Calculated properties

## unsupported 7-cation-layer HfO<sub>2</sub> (101) slab cleaved from the centrosymmetric orthorhombic Pbcn phase, orientation given in the axes of a 4.9 × 5.7 × 5.2 Å cell, both faces clean
r2SCAN+rVV10 results
remark: not checked against measurements
⟨M–O⟩ bond length of 2-coordinated O at the lower-vacuum-level termination: 2.00 Å
average Bader charge Q<sub>B</sub> of oxygen with 2 neighbouring cations at the face where the vacuum level is lower: -1.26 e
⟨M–O⟩ bond length of 3-coordinated O at the lower-vacuum-level termination: 2.13 Å
average Bader charge Q<sub>B</sub> of oxygen with 3 neighbouring cations at the face where the vacuum level is lower: -1.34 e

## unsupported 8-cation-layer Hf<sub>0.5</sub>Zr<sub>0.5</sub>O<sub>2</sub> (010) slab cleaved from the centrosymmetric orthorhombic Pbcn phase, indices defined for lattice constants 4.9, 5.7, 5.2 Å, hafnium and zirconium occupying alternate planes, nothing adsorbed
r2SCAN+rVV10 results
remark: not checked against measurements
⟨M–O⟩ bond length of 2-coordinated O at the lower-vacuum-level termination: 2.01 Å
average Bader charge Q<sub>B</sub> of oxygen with 2 neighbouring cations at the face where the vacuum level is lower: -1.27 e
⟨M–O⟩ bond length of 3-coordinated O at the lower-vacuum-level termination: 2.08 Å
average Bader charge Q<sub>B</sub> of oxygen with 3 neighbouring cations at the face where the vacuum level is lower: -1.32 e